According to transition-state theory on r²SCAN+rVV10, a single Mn adatom at a close-packed step of Au(100) (remark: this method missed its lab check on barriers) has a rate per path of hopping along the step's foot (25 °C) of 11000 s⁻¹, a rate per path of hopping along the step's foot (100 °C) of 570000 s⁻¹, a rate per path of hopping along the step's foot (250 °C) of 5.4e+07 s⁻¹ and a rate per path of hopping along the step's foot (400 °C) of 6.7e+08 s⁻¹.
According to transition-state theory on PBEsol with r²SCAN+rVV10's prefactor, a single Hf atom adsorbed at a close-packed step of Cu(100) (remark: the same calculation in r2SCAN+rVV10 missed its lab check on barriers; the adatom is metastable, as it's lower once it enters or rearranges the surface) has a rate per path of hopping along the step's foot (25 °C) of 2.2e+06 s⁻¹, a rate per path of hopping along the step's foot (100 °C) of 3.5e+07 s⁻¹, a rate per path of hopping along the step's foot (250 °C) of 7.9e+08 s⁻¹ and a rate per path of hopping along the step's foot (400 °C) of 4.5e+09 s⁻¹.
At the transition-state theory on PBEsol level, a single Sb adatom at a B step (with a triangular microfacet) of Pt(111) (remark: the same calculation in r2SCAN+rVV10 missed its lab check on barriers) shows a rate per path of hopping along the step's foot (25 °C) of 110 s⁻¹, a rate per path of hopping along the step's foot (100 °C) of 12000 s⁻¹, a rate per path of hopping along the step's foot (250 °C) of 2.5e+06 s⁻¹ and a rate per path of hopping along the step's foot (400 °C) of 4.8e+07 s⁻¹.
According to transition-state theory on r²SCAN+rVV10 with PBEsol's prefactor, the Bi monomer at an A step (square microfacet) on Rh(111) (remark: this method missed its lab check on barriers; the slab's magnetism may be an artefact) has a rate per path of hopping along the step's foot (25 °C) of 85000 s⁻¹, a rate per path of hopping along the step's foot (100 °C) of 2.6e+06 s⁻¹, a rate per path of hopping along the step's foot (250 °C) of 1.2e+08 s⁻¹ and a rate per path of hopping along the step's foot (400 °C) of 1.1e+09 s⁻¹.